DFT-r2SCAN gives Li5OsO6 in C2/m a net magnetization of 0.0 μB/atom.
r²SCAN+U gives inverse spinel nickel gallate in Imma, no. 74 a net magnetization of 0.0 μB/atom.
DFT-r2SCAN gives Rb2CdPdF6 in Fm-3m a net magnetization of 0.0 μB/atom.
DFT-HSE06 gives monoclinic lutetium sulfide LuS2 in P2_1/c, no. 14 a net magnetization of 0.0 μB/atom.
DFT-r2SCAN gives LiYb2Pb in Fm-3m a net magnetization of 0.0 μB/atom.
DFT-r2SCAN predicts that trigonal Hf-Ni-Sn compound Hf2Ni2Sn in P-3m1, no. 164 has a net magnetization of 0.0 μB/atom.
DFT-PBE gives Heusler GaCu2Sc a net magnetization of 0.0 μB/atom.
DFT-r2SCAN gives cubic Ba-Eu-Cd compound BaEuCd2 in Fm-3m, no. 225 a net magnetization of 0.0 μB/atom.
DFT-r2SCAN gives MgZr3Nb6 in P4mm a net magnetization of 0.0 μB/atom.
r²SCAN+rVV10 gives BiCuS2 in Cmc21 a net magnetization of 0.0 μB/atom.
DFT-r2SCAN gives orthorhombic Pm-Mg-Zn compound PmMg4Zn2 in Fmmm, no. 69 (remark: 4f moments left out) a net magnetization of 0.0 μB/atom.
r²SCAN+U predicts that monoclinic MnLi2O2F in C2/m, no. 12 has a net magnetization of 0.0 μB/atom.